With r2SCAN+rVV10 on rev-vdW-DF2 geometries, we obtain for an ordered monolayer of the alcohol C10H5F17O (R-OH → RO* + ½ H2, R = 1H,1H,2H,2H-perfluorodecyl) on clean W(110) (remark: not checked against measurements; a small difference, which magnifies errors) a ΔE_rxn per additional molecule for a coverage change from 2.36 to 2.83 nm⁻² (exothermic if negative) of -2.6 eV and a ΔE_rxn per additional molecule for a coverage change from 2.83 to 3.54 nm⁻² (exothermic if negative) of -2.4 eV.
With DFT-r2SCAN, we obtain for In migration by the vacancy mechanism in NbB2 (P6/mmm) (on Nb's site, paired with a vacancy of Nb) (remark: not checked against measurements; the ideal crystal is unstable in this method; activation energies built on it missed their lab check) a barrier to migration parallel to the (001) plane of 5.62 eV, an Em (3D), upper bound of 8.17 eV and an energy of the highest solute–vacancy exchange transition state above the lowest-energy solute–vacancy pair of 0.86 eV.
Calculations on the reaction MoCp2* → Mo(Cp)* + (Cp)* on Mo(111) with harmonic transition-state theory on r2SCAN+rVV10//rev-vdW-DF2 (remark: the same calculation in rev-vdW-DF2 missed its lab check on barriers; an adsorbate's ring lies on the surface, and has nearly left its metal) yield a log₁₀ of the forward rate constant kf (s⁻¹) at 200 °C of 8.3, a log₁₀ of the forward rate constant kf (s⁻¹) at 300 °C of 9.1 and a log₁₀ of the forward rate constant kf (s⁻¹) at 400 °C of 9.7.
Calculations on N₂H₄ adsorbed on the (101̄5) surface of Ru precovered with 1.2 chd per nm² (1.69 nm² cell, chd: 1,3-cyclohexadiene) with rev-vdW-DF2 yield a net charge of the adsorbed species by Bader analysis of 0.15 e, a work-function difference between the surface with and without the adsorbate of -0.69 eV and a highest adsorbate normal-mode frequency (harmonic approximation) of 3386 cm-1.